Computed values

| Formula | Symmetry | System | Functional | Remark | Result |
|---|---|---|---|---|---|
| rhombohedral LaAlO3 | - | Gd_Al center, dopant-favourable growth limit, (Δμ_Gd, Δμ_Al) = (-0.93, -0.43) eV with respect to the elements | r2SCAN with HSE06 band edges + a polaron self-interaction correction | not converged with the cell's size; the guest's 4f shell is frozen; not checked against measurements | defect formation energy ΔHD,q (q = +1, EF = EV) 2.76 eV |
| P substituting for Ti at the (101) twin boundary in C54 TiSi2 | - | 1.24 solute atoms per nm², with a the shortest axis and c the longest | DFT-PBEsol | not checked against measurements | minimum E_seg with respect to an equivalent bulk TiSi2 site (negative if bound) -0.54 eV |
| Cu | Fm-3m | Co_Cu-C_i pair, supercell of 108 sites, pair distance 4.03 Å, 1 shared host neighbour, C with 6 neighbouring Cu | DFT-r2SCAN | not checked against measurements; a lower filling of the d orbitals may be missing | binding energy (positive for attraction) 0.005 eV |
| c-In2O3 | - | Mg_In-Zn_In, charge -1, spin 1/2, on the In site with 6 O at a mean 2.18 Å and the In site with 6 O at a mean 2.19 Å, about C1 symmetry, nucleus: In with 6 O at 2.15 to 2.20 Å, 2.17 Å from the atom with the most spin | DFT-HSE06 | this charge is never the stable one | CQ(¹¹⁵In) -125 MHz; EFG asymmetry (Vxx − Vyy)/Vzz 0.39; spin density integrated over the atom's Voronoi cell -0.008 electrons; atomic s spin population ρs (PAW sphere) -0.005 electrons; p-projected spin magnetization within the atom's PAW sphere -0.007 electrons; d-projected spin magnetization within the atom's PAW sphere -0.001 electrons |
| diamond-cubic Ge | Fd-3m | Sn on Ge's site next to interstitial H, at the measured lattice, charge 0, spin 1/2, about C3v symmetry, nucleus: Ge with 4 Ge at 2.44 to 2.45 Å and 1 H at 2.77 Å, 3.97 Å from the atom with the most spin, mean of 3 alike | PBEsol on HSE06 geometries | this charge is never the stable one; not a gapped ground state in this method; sensitive to the k-mesh | spin density integrated over the atom's Voronoi cell 0.017 electrons |
| hafnon (HfSiO4) | - | Al_Si-V_O, charge +1, Cs symmetry, local vibrational mode: the highest of 2, in a phonon gap | HSE06 at r2SCAN's lattice | its lab check passed, but had no case like this | harmonic wavenumber ν̃ 848 1/cm |
| InH2F + AlH3 → InH3 + AlH2F (gas-phase ligand exchange) | - | - | CCSD(T)//ωB97X-D3(BJ) | not checked against measurements | ΔrH(298 K) -113.2 kJ mol⁻¹ |
| gas-phase dissociative ionization e⁻ + Sn(iPr)(NMe2)3 → Sn(iPr)(NMe2)2 + NMe2⁺ (rearranged) + 2 e⁻ | - | - | B2GP-PLYP-D3(BJ)//ωB97X-D3(BJ) | not checked against measurements | 0 K thermochemical threshold energy 8.26 eV |
| amorphous 2:3:1 indium-gallium-zinc oxide | - | In atom (with a share of the trapped electrons; neighbours O at 2.14, 2.15, 2.19 and 2.23 Å; nearest metal In at 2.92 Å; 2.05 Å from the defect) at an O vacancy holding one H (charge -1; as H on metal; the missing O was bonded to 2 In and 2 Ga; nearest metals In at 1.6 Å, In at 2.1 Å, Ga at 2.2 Å, Ga at 2.3 Å and Zn at 3.4 Å) | r2SCAN ΔSCF | not checked against measurements; a learned potential made the glass; metals trap two of the electrons, and in HSE06 such forms are almost never as stable as charge +1; without the cell's charged background, about 0.2 eV higher per unit of positive charge | indium 3d core-level binding energy minus its mean value in the film without defects -0.71 eV |
| GaAs | F-43m | decohesion between adjacent (111) planes, interlayer spacing 2.46 Å at the cut, Ga termination on one face and As on the other | DFT-r2SCAN | - | decohesion stress at 1.4 Å opening without atomic relaxation 11.2 GPa; decohesion stress at 1.9 Å opening without atomic relaxation 5.68 GPa; decohesion stress at 2.6 Å opening without atomic relaxation 1.70 GPa; decohesion stress at 3.6 Å opening without atomic relaxation 0.23 GPa |
| NH adsorbed on Ir(100) | - | slab area 1.19 × 10⁻¹⁴ cm² per cell | r2SCAN+rVV10//rev-vdW-DF2 | lies above a mixture of thinner and denser layers in rev-vdW-DF2 | average formation energy per adsorbed species at 11.8 per square nanometre, relative to NH3 and H2 in the gas phase 0.32 eV |
| fluorinated silicate glass (SiOF) containing 7 at.% F (Si36F8O68 cell) | - | reaction Si-O + HBr → Si-Br + H-O of one molecule with one Si-O bond, for a single 1.62 Å bond selected for its low transition-state energy, attacked Si coordinated by 1 F and 3 O, leaving O by 2 Si, Si–O–Si angle 133° | rev-vdW-DF2 on r2SCAN+rVV10 geometries | barely checked against measurements; the glass is a bond-switching model; probably about 0.2 eV too low, to judge by coupled cluster on molecules | E(TS) − E(free molecule) − E(empty glass) 0.88 eV; activation energy Ea from the lowest-energy pre-reaction state at the bond 1.22 eV |
| thermal ALD of Co on Co(0001) from Co(Me-amd)2, then O2 | - | doses: 10 Pa for 2 s then 100 Pa for 10 s, with 5 s purges, Me-amd: N,N'-dimethylacetamidinate | a mean-field microkinetic model on r2SCAN+rVV10//rev-vdW-DF2 (worse than guessing on published processes) | this model missed its lab check; the growth of metal is probably false, as such processes give oxides; the model has no sink for the precursor's carbon, so any that stays limits growth; the precursor may be bound too weakly, as this method favours another spin; saturation is unsure, as dense layers rebuild the surface; no growth of Co, with solid Co3O4 favoured; that may be false, as this functional puts deposition too far uphill | net number of Co atoms deposited per unit area per cycle at 100 °C 0.00 atoms/nm²; net number of Co atoms deposited per unit area per cycle at 200 °C 0.00 atoms/nm²; net number of Co atoms deposited per unit area per cycle at 300 °C 0.00 atoms/nm² |
| amorphous 1:1:2 indium-gallium-zinc oxide | - | Zn atom (bonded to 4 O; 3.62 Å from the defect) at an O vacancy (charge +2; the missing O was bonded to 1 Ga and 3 Zn; nearest metals Zn at 1.7 Å, Zn at 2.4 Å, Ga at 2.4 Å, Zn at 3.0 Å and Ga at 3.3 Å) | DFT-r2SCAN | not checked against measurements; a learned potential made the glass; includes a lasting rearrangement of the glass; without the cell's charged background, about 0.2 eV higher per unit of positive charge; with the core hole its sign may differ | initial-state chemical shift of the Zn 1s binding energy from its mean in the defect-free film 0.06 eV; initial-state zinc 1s core-electron binding energy minus that of the same atom without the defect -0.08 eV |
| bare (11-20) face of 4H-SiC | - | C atom (bonded to 3 H and C) of intact adsorbed acetic acid, θ = 0.93 nm⁻² | HSE06 ΔSCF on r2SCAN+rVV10 geometries | not checked against measurements; at best metastable, as a reacted form is lower | C 1s core-level shift with respect to C bound to 3 H and another C in gaseous AcOH -1.54 eV |
| silanol-terminated SiO2(101) in the α-cristobalite structure, αOH = 4.9 OH/nm² (single silanols only) | - | reaction O-SiMe(OMe)2* + O3 → O-Si(OMe)2(OOOMe)* (oxidant's insertion; following O-H* + SiMe(OMe)3 → O-SiMe(OMe)2* + MeOH; the grafted Si is bonded to one O of the surface), slab model with a 1.63 nm² lateral cell | r2SCAN+rVV10 | other bonds change too | zero-point vibrational energy (ZPVE) correction to the barrier height, measured from the adsorbed state -0.02 eV; zero-point vibrational energy (ZPVE) correction to the TS energy, relative to the separated reactants 0.01 eV; ΔZPE of reaction (separated reactants → product) 0.16 eV |
| interface-adjacent O vacancy for o-Hf0.5Zr0.5O2(100) on a-Al2O3 | - | 0.1 Å into the orthorhombic Hf0.5Zr0.5O2 from interface 2, total charge +1, reaction: H in the O vacancy → the vacancy + H on a nearby anion | DFT-HSE06 | one path at one site in one model; the reactants have a lower arrangement; the products have a lower arrangement; not checked against measurements | reaction energy 2.49 eV |
| Nb | Im-3m | Li hopping between interstitial positions | RPBE on r2SCAN geometries | the same calculation in r2SCAN missed its lab check | height of the highest saddle point above the substitutional configuration of the diffusing atom 2.14 eV |
| Fe | Im-3m | (112)[11-1] shear loading, all other σij = 0 | DFT-r2SCAN | functionals differ widely for this metal | true (Cauchy) shear stress when sheared by 1.4% 0.69 GPa; true (Cauchy) shear stress when sheared by 3.5% 1.61 GPa; true (Cauchy) shear stress when sheared by 7% 2.55 GPa; true (Cauchy) shear stress when sheared by 10.5% 4.81 GPa; true (Cauchy) shear stress when sheared by 14% 7.29 GPa; true (Cauchy) shear stress when sheared by 17.5% 9.57 GPa |
| clean Si(100)-p(2×2) (buckled dimers) + 10.2 Cl/nm² | - | one impact of a neutral 25 eV Xe atom, normal incidence, aimed 0.1 Å from the highest Si atom, on a line passing 1.85 Å from an Cl 1.0 Å above the top and 0.10 Å from an Si at the top, slab at 0 K, depths below the host's highest atom, negative above it | r2SCAN molecular dynamics | one trajectory, not a mean | distance from the projectile to the nearest atom at 69.9 fs 2.24 Å; distance from the projectile to the nearest atom at 111.8 fs 2.86 Å; distance from the projectile to the nearest atom at 195.8 fs 3.14 Å; distance from the projectile to the nearest atom at 279.8 fs 3.06 Å; distance from the projectile to the nearest atom at 405.8 fs 3.58 Å; distance from the projectile to the nearest atom at 489.8 fs 4.28 Å |
| threefold-coordinated Ge atom bonded to two Ge and one O, close to the HfO2/Ge(001) interface | - | 0.4 Å into the Ge from interface 2, the lower (001) face of Ge against HfO2, total charge 0, reaction: Ge-H → H in one of that atom's back bonds | HSE06 + transition-state theory with a kT/h prefactor | one path at one site in one model; not checked against measurements | log₁₀ of the forward reaction rate (s⁻¹) including zero-point energy at 125 °C -5.4; log₁₀ of the forward reaction rate (s⁻¹) including zero-point energy at 400 °C 2.3; base-10 logarithm of the reverse rate constant (s⁻¹) including zero-point energy at 125 °C 5.9; base-10 logarithm of the reverse rate constant (s⁻¹) including zero-point energy at 400 °C 9.0 |
| the second intermediate in the aqueous cleavage of the Ge-Ge bond of GeH(OH)2-GeH3 (a cluster model of germanium) by water (helped by NH3) | - | 3 further explicit waters, etchant at 1 mol/L, associative path; at this point: with the bond broken and a new group on the center | B3LYP-D4/C-PCM | - | Ge-Ge bond distance (bond to the leaving group) 4.325 Å |
| amorphous 1:4:1 indium-gallium-zinc oxide | - | Ga atom (with a share of the trapped electrons; neighbours O at 1.85, 1.89 and 1.91 Å; nearest metal Ga at 2.60 Å; 1.71 Å from the defect) at an O vacancy (charge 0; the missing O was bonded to 3 Ga; nearest metals Ga at 1.4 Å, Ga at 1.7 Å, Ga at 2.4 Å, Ga at 3.5 Å and In at 3.6 Å) | LAK ΔSCF on r2SCAN geometries | not checked against measurements; a learned potential made the glass | gallium 2p core-level binding energy minus its mean value in the film without defects -0.55 eV |
| formation of Nb(N(CH3)2)Br4 and Al(N(CH3)2)2Br from NbBr5 and Al(N(CH3)2)3 via gas-phase ligand exchange | - | - | transition-state theory with Eckart tunneling on ωB97M-V//ωB97X-D3(BJ) | not checked against measurements; in ωB97M-V at 300 °C it's limited by collisions, so only an upper bound; overstated, as the saddle lies below the reactants | base-10 logarithm of the limiting high-pressure rate constant k∞ in cm³ molecule⁻¹ s⁻¹ at 100 °C -9.7; base-10 logarithm of the limiting high-pressure rate constant k∞ in cm³ molecule⁻¹ s⁻¹ at 200 °C -9.6; base-10 logarithm of the limiting high-pressure rate constant k∞ in cm³ molecule⁻¹ s⁻¹ at 300 °C -9.6; base-10 logarithm of the limiting high-pressure rate constant k∞ in cm³ molecule⁻¹ s⁻¹ at 400 °C -9.7 |
| amorphous Al2O3/amorphous InGaZnO4 heterostructure | - | Ga atom (bonded to 3 O at 1.79 to 1.83 Å and 1 F at 1.91 Å; bonded to the added F; 0.4 Å into the amorphous InGaZnO4 from the interface) at an O vacancy with added F (charge +1; 0.9 Å into the amorphous Al2O3 from the interface) in a stack | r2SCAN ΔSCF on HSE06 geometries | atoms' shifts narrowly missed their lab check; one small model of the interface; includes a wider rearrangement of the stack; atoms move off their sites | gallium 2p binding energy minus its average over the interior of the amorphous InGaZnO4 lacking the defect 0.37 eV |
| fluorine atom occupying an interstitial hole at the (10-12) twin grain boundary in WC-type TaN | - | solute at its minimum-energy site, area per solute 0.69 nm² | DFT-r2SCAN | - | nearest Ta neighbor distance of the F solute 2.05 Å; nearest N neighbor distance of the F solute 2.39 Å; Bader charge of solute F -0.83 e; Voronoi polyhedral volume of the F solute atom 12.0 Å^3 |
| monoclinic ZrO2 | P21/c | C on O's site next to Ti on Zr's site, charge +1, spin 1/2, on the O site with 3 Zr at a mean 2.09 Å, about C1 symmetry, nucleus: Zr with 6 O at 2.04 to 2.28 Å and 1 C at 2.39 Å, 2.39 Å from the atom with the most spin | DFT-HSE06 | hardly checked against measurements for such a metal; this charge is never the stable one; the isotropic part lacks core polarization | ⁹¹Zr dipolar hyperfine term T (A∥ = a_iso + 2T) -2.69 MHz |
| O vacancy filled by one H in amorphous In-Si-Zn oxide, In:Si:Zn atomic ratio 3:1:2 | - | averaged over sites | DFT-HSE06 | a learned potential made the glass; not checked against measurements | reaction energy per H for filling the vacancy from H2 gas (negative = favorable), charge state 0 when empty and +1 when filled, Fermi level at the CBM -0.23 eV; reaction energy per H for filling the vacancy from H2 gas (negative = favorable), charge state +2 when empty and +1 when filled, Fermi level at the CBM -0.50 eV |
| bare CoSi2(111), ending in a Si-Co-Si trilayer | - | ordered monolayer of the carboxylic acid C13H26O2 (R-COOH → RCOO* + ½ H2, R = dodecyl), grafting density 4.1 molecules/nm², 2 per simulation cell | optB88-vdW on rev-vdW-DF2 geometries | not checked against measurements; noisy by about 0.05 eV | substrate workfunction (WF) before SAM deposition 5.32 eV |
| ZB InP | - | Be_In-Si_In, charge 0, atom: Be with 4 P at 2.22 to 2.37 Å, part of the defect | r2SCAN ΔSCF | such values missed their lab check, which had only other elements; one k-point can split like atoms by about 0.3 eV | ΔEB(Be 1s) relative to Be_In (q = -1) 0.42 eV |
| sinoite (Si2N2O) | - | Co_Si center, total spin moment of 6 μB in the +1 charge state and 5 μB in the 0 charge state | HISS | such values missed their lab check | structural relaxation energy of the q = +1 state from the atomic positions of the q = 0 state 1.02 eV; S (q = +1, from the q = 0 geometry) 20; effective phonon energy at charge +1, +1/0 configuration coordinate 43 meV; structural relaxation energy of the q = 0 state from the atomic positions of the q = +1 state 0.95 eV; S (q = 0, from the q = +1 geometry) 17; effective phonon energy at charge 0, +1/0 configuration coordinate 46 meV |
| interstitial H near the interface of Al2O3 on Al0.25Ga0.75N(0001) | - | 4.6 Å into the amorphous Al2O3 from interface 2, the N face, (000-1), of Al0.25Ga0.75N against Al2O3, bonded to 1 O at charge +1, bonded to 1 Al at charge -1 | TASK | one site in one model; shallow levels aren't counted; its depth differs with its charge | stable charge state at the VBM of Al0.25Ga0.75N 1 e; stable charge state at the CBM of Al0.25Ga0.75N -1 e |